Computed values

Crystal & Symmetry & Method & Result \\
\hline
CCl4 & I-42m & GW (G₀W₀@HSE06) & calculated smallest valence-to-conduction band gap at the same k-point 8.794 eV; median photon energy of the optical transitions 15.82 eV \\
Pd3Nb2S8 & P-3m1 & LDA & calculated smallest valence-to-conduction band gap at the same k-point 1.296 eV \\
SnCd$_4$S$_3$Se$_2$ & R3m & r²SCAN & calculated smallest valence-to-conduction band gap at the same k-point 0.977 eV \\
CBr$_3$F$_3$Si & C2/m & rVV10 & calculated smallest valence-to-conduction band gap at the same k-point 4.014 eV \\